Simulation summary

At the rVV10 level, C8O4Se2 (space group No. 29) shows a hole mass (harmonic mean over directions) of 2.841 m_e, a shear modulus (Hill average) of 4.61 GPa, a Young's modulus (Hill average) of 12.63 GPa and a Poisson's ratio (Hill average) of 0.370.

According to PBEsol, BaGaP2O8 (space group C2/m) has a volume of 13.5 Å³/atom.

At the BLYP level, Fe7Ga (space group No. 139) (remark: doubtful: it includes the strain energy of another functional's geometry) shows an energy of formation of 0.04 eV/atom.

According to r2SCAN, Ni2BrCl3 (space group P1) (P1 order with 36% unlike pairs) (remark: doubtful: it includes the strain energy of another functional's geometry) has an energy relative to the P1 order with 50% unlike pairs of -0.429 meV/atom.